{"formula": "tetragonal Ga2Ni2Sr", "sg": "I4/mmm", "xc": "r²SCAN", "volume [Å³ per atom]": 18.2}